compound	case	theory	remark	result
SiH3(ads) → SiH2(ads) + H(ads) on CoSi2(110) with mixed Co/Si termination	-	rev-vdW-DF2	not checked against measurements	reaction energy (each species adsorbed separately) 0.03 eV
methylated amorphous SiO2 as a model for SiOCH, with 2.8 Si–CH3 nm⁻² and 1.4 OH nm⁻²	reaction GeH4 → GeH3* + H* (with the H going to the surface's O, opening one of the surface's Si-O bonds), cell footprint 1.45 nm²	r2SCAN+rVV10	not checked against measurements; one patch of a glass that a learned potential made; the slab may have a lower form	reaction energy (from the separated reactants to the adsorbed products, with the surface annealed) 0.42 eV